formula, space group, case, method, result
Ga4SnSb2Te, I-42m, "temperature: 900, carriers: electrons, doping: 19", DFT (r2SCAN), ratio of POP to total scattering rate for electrons in the pristine crystal at T = 900 K 71 %; electron POP scattering rate at 900 K (undoped crystal) 14.3 per ps; deformation potential constant E_1 for electrons 8.0 eV; electronic relative permittivity ε_el provided to AMSET 16.1; static permittivity entered in the AMSET transport calculation 18.1
1T-SnSe₂, -, -, "AMSET without the carriers' screening of phonons (r²SCAN's bands fitted to HSE06's, with spin-orbit coupling)", "ratio of POP to total scattering rate for electrons in the pristine crystal at T = 900 K 88 %; AMSET n-type PF_best/PF_worst at 900 K and the optimal doping for the best axis 2.1; n-type PF_max at 900 K (AMSET, best axis) 33.8 μW/(cm K²); electrical conductivity at an electron concentration of 10¹⁹ cm⁻³ and 900 K (AMSET) 44 S/cm; μ_n from AMSET at 900 K and 10¹⁹ electrons/cm³ 27 cm2/V·s"
ordered CuAlTe₀.₅S₁.₅, "C2, no. 5", -, "AMSET without the carriers' screening of phonons (r²SCAN's bands fitted to HSE06's, with spin-orbit coupling)", "ratio of POP to total scattering rate for electrons in the pristine crystal at T = 900 K 97 %; AMSET n-type PF_best/PF_worst at 900 K and the optimal doping for the best axis 1.1; n-type PF_max at 900 K (AMSET, best axis) 11.7 μW/(cm K²); electrical conductivity at an electron concentration of 10¹⁹ cm⁻³ and 900 K (AMSET) 69 S/cm; μ_n from AMSET at 900 K and 10¹⁹ electrons/cm³ 43 cm2/V·s"
CaNb2O6, Pbcn, -, "AMSET without the carriers' screening of phonons (r²SCAN's bands fitted to HSE06's, with spin-orbit coupling)", "ratio of POP to total scattering rate for electrons in the pristine crystal at T = 900 K 96 %; AMSET n-type PF_best/PF_worst at 900 K and the optimal doping for the best axis 21.5; n-type PF_max at 900 K (AMSET, best axis) 2.5 μW/(cm K²); electrical conductivity at an electron concentration of 10¹⁹ cm⁻³ and 900 K (AMSET) 0.00 S/cm; μ_n from AMSET at 900 K and 10¹⁹ electrons/cm³ 0.0 cm2/V·s"
Ga₄BaO₇, "C2/c, no. 15", -, "AMSET without the carriers' screening of phonons (r²SCAN's bands fitted to HSE06's, with spin-orbit coupling)", "ratio of POP to total scattering rate for electrons in the pristine crystal at T = 900 K 99 %; AMSET n-type PF_best/PF_worst at 900 K and the optimal doping for the best axis 1.0; n-type PF_max at 900 K (AMSET, best axis) 1.9 μW/(cm K²); electrical conductivity at an electron concentration of 10¹⁹ cm⁻³ and 900 K (AMSET) 10 S/cm; μ_n from AMSET at 900 K and 10¹⁹ electrons/cm³ 6 cm2/V·s"
Mg₂BaS₃, "Immm, no. 71", -, "AMSET without the carriers' screening of phonons (r²SCAN's bands fitted to HSE06's, with spin-orbit coupling)", "ratio of POP to total scattering rate for electrons in the pristine crystal at T = 900 K 99 %; AMSET n-type PF_best/PF_worst at 900 K and the optimal doping for the best axis 2.5; n-type PF_max at 900 K (AMSET, best axis) 3.9 μW/(cm K²); electrical conductivity at an electron concentration of 10¹⁹ cm⁻³ and 900 K (AMSET) 9 S/cm; μ_n from AMSET at 900 K and 10¹⁹ electrons/cm³ 6 cm2/V·s"
CIPS (InCuP₂S₆), "Cc, no. 9", -, "AMSET without the carriers' screening of phonons (r²SCAN's bands fitted to HSE06's, with spin-orbit coupling)", "ratio of POP to total scattering rate for electrons in the pristine crystal at T = 900 K 93 %; AMSET n-type PF_best/PF_worst at 900 K and the optimal doping for the best axis 3.1; n-type PF_max at 900 K (AMSET, best axis) 4.3 μW/(cm K²); electrical conductivity at an electron concentration of 10¹⁹ cm⁻³ and 900 K (AMSET) 20 S/cm; μ_n from AMSET at 900 K and 10¹⁹ electrons/cm³ 12 cm2/V·s"
GaIn₂BiS₆, "P2₁/m, no. 11", -, "AMSET without the carriers' screening of phonons (r²SCAN's bands fitted to HSE06's, with spin-orbit coupling)", "ratio of POP to total scattering rate for electrons in the pristine crystal at T = 900 K 96 %; AMSET n-type PF_best/PF_worst at 900 K and the optimal doping for the best axis 12.6; n-type PF_max at 900 K (AMSET, best axis) 7.1 μW/(cm K²); electrical conductivity at an electron concentration of 10¹⁹ cm⁻³ and 900 K (AMSET) 5 S/cm; μ_n from AMSET at 900 K and 10¹⁹ electrons/cm³ 3 cm2/V·s"
Al₄Sc₄O₁₁, "P1, no. 1", -, "AMSET without the carriers' screening of phonons (r²SCAN's bands fitted to HSE06's, with spin-orbit coupling)", "ratio of POP to total scattering rate for electrons in the pristine crystal at T = 900 K 98 %; AMSET n-type PF_best/PF_worst at 900 K and the optimal doping for the best axis 2.8; n-type PF_max at 900 K (AMSET, best axis) 1.9 μW/(cm K²); electrical conductivity at an electron concentration of 10¹⁹ cm⁻³ and 900 K (AMSET) 1 S/cm; μ_n from AMSET at 900 K and 10¹⁹ electrons/cm³ 0.0 cm2/V·s"
ScGaB₂O₆, "R3̄, no. 148", -, "AMSET without the carriers' screening of phonons (r²SCAN's bands fitted to HSE06's, with spin-orbit coupling)", "ratio of POP to total scattering rate for electrons in the pristine crystal at T = 900 K 94 %; AMSET n-type PF_best/PF_worst at 900 K and the optimal doping for the best axis 2.6; n-type PF_max at 900 K (AMSET, best axis) 2.2 μW/(cm K²); electrical conductivity at an electron concentration of 10¹⁹ cm⁻³ and 900 K (AMSET) 0.00 S/cm; μ_n from AMSET at 900 K and 10¹⁹ electrons/cm³ 0.0 cm2/V·s"
CaYO₄B, "Pnma, no. 62", -, "AMSET without the carriers' screening of phonons (r²SCAN's bands fitted to HSE06's, with spin-orbit coupling)", "ratio of POP to total scattering rate for electrons in the pristine crystal at T = 900 K 99 %; AMSET n-type PF_best/PF_worst at 900 K and the optimal doping for the best axis 15.2; n-type PF_max at 900 K (AMSET, best axis) 3.2 μW/(cm K²); electrical conductivity at an electron concentration of 10¹⁹ cm⁻³ and 900 K (AMSET) 5 S/cm; μ_n from AMSET at 900 K and 10¹⁹ electrons/cm³ 3 cm2/V·s"
ordered CuGa₀.₅Al₀.₅TeS, "C2, no. 5", -, "AMSET without the carriers' screening of phonons (r²SCAN's bands fitted to HSE06's, with spin-orbit coupling)", "ratio of POP to total scattering rate for electrons in the pristine crystal at T = 900 K 92 %; AMSET n-type PF_best/PF_worst at 900 K and the optimal doping for the best axis 1.5; n-type PF_max at 900 K (AMSET, best axis) 15.9 μW/(cm K²); electrical conductivity at an electron concentration of 10¹⁹ cm⁻³ and 900 K (AMSET) 109 S/cm; μ_n from AMSET at 900 K and 10¹⁹ electrons/cm³ 68 cm2/V·s"
Mg3CdO4, Pmn21, -, "AMSET without the carriers' screening of phonons (r²SCAN's bands fitted to HSE06's, with spin-orbit coupling)", "ratio of POP to total scattering rate for electrons in the pristine crystal at T = 900 K 87 %; AMSET n-type PF_best/PF_worst at 900 K and the optimal doping for the best axis 1.0; n-type PF_max at 900 K (AMSET, best axis) 2.7 μW/(cm K²); electrical conductivity at an electron concentration of 10¹⁹ cm⁻³ and 900 K (AMSET) 18 S/cm; μ_n from AMSET at 900 K and 10¹⁹ electrons/cm³ 11 cm2/V·s"
BaBi2O6, P-31m, -, "AMSET without the carriers' screening of phonons (r²SCAN's bands fitted to HSE06's, with spin-orbit coupling)", "ratio of POP to total scattering rate for electrons in the pristine crystal at T = 900 K 98 %; AMSET n-type PF_best/PF_worst at 900 K and the optimal doping for the best axis 2.0; n-type PF_max at 900 K (AMSET, best axis) 2.2 μW/(cm K²); electrical conductivity at an electron concentration of 10¹⁹ cm⁻³ and 900 K (AMSET) 8 S/cm; μ_n from AMSET at 900 K and 10¹⁹ electrons/cm³ 5 cm2/V·s"
BiCaO₃, "R3, no. 146", -, "AMSET without the carriers' screening of phonons (r²SCAN's bands fitted to HSE06's, with spin-orbit coupling)", "ratio of POP to total scattering rate for electrons in the pristine crystal at T = 900 K 92 %; AMSET n-type PF_best/PF_worst at 900 K and the optimal doping for the best axis 1.4; n-type PF_max at 900 K (AMSET, best axis) 0.5 μW/(cm K²); electrical conductivity at an electron concentration of 10¹⁹ cm⁻³ and 900 K (AMSET) 0.00 S/cm; μ_n from AMSET at 900 K and 10¹⁹ electrons/cm³ 0.0 cm2/V·s"
BiRbS₂, "R3̄m, no. 166", -, "AMSET without the carriers' screening of phonons (r²SCAN's bands fitted to HSE06's, with spin-orbit coupling)", "ratio of POP to total scattering rate for electrons in the pristine crystal at T = 900 K 95 %; AMSET n-type PF_best/PF_worst at 900 K and the optimal doping for the best axis 120.6; n-type PF_max at 900 K (AMSET, best axis) 4.1 μW/(cm K²); electrical conductivity at an electron concentration of 10¹⁹ cm⁻³ and 900 K (AMSET) 12 S/cm; μ_n from AMSET at 900 K and 10¹⁹ electrons/cm³ 7 cm2/V·s"